Computed values

At the LAK level, Cd4 S1 Se2 Te1 [Cm] shows an effective mass of electrons of 0.13 m_e.